Calculated properties

With transition-state theory on r2SCAN+rVV10 (no better than guessing on published processes), we obtain for the initial uptake of (cyclopentadienyl)tris(dimethylamido)hafnium after the inhibitor diethyl sulfide (100 Pa; a layer with a one-molecule gap in each cell wherever it stays) on bare Cu(111) versus amorphous HfO2 with 6.7 OH per nm² (precursor at 10 Pa) (remark: this method missed its lab check on sticking probabilities; first steps on ideal surfaces, not a film's selectivity; one patch of a glass that a learned potential made; this approach missed its lab check on selectivity; uptake on Cu(111) is rough) a log10 of the relative uptake rate on Cu(111) versus HfO<sub>2</sub> at 150 °C of 0.0, a log10 of the relative uptake rate on Cu(111) versus HfO<sub>2</sub> at 250 °C of -4.6 and a log10 of the relative uptake rate on Cu(111) versus HfO<sub>2</sub> at 350 °C of -0.8.